- monoclinic ordered Si0.5Ge2.5N4 in Pm, neutral germanium-site vacancy (site 2 of 5), 28 atoms per supercell: PBEsol (remark: doubtful: the moment doesn't fit the electron count, so bands are partly filled on this k-mesh) cell spin magnetic moment 3.671 μ_B, largest on-site spin moment 0.697 μ_B
- trigonal Te(10-11) surface, 14.8 Å thick layer: LAK electron work function 4.54 eV; vs measured: Te (A8, P3121): work function = 4.76 eV (photoelectric)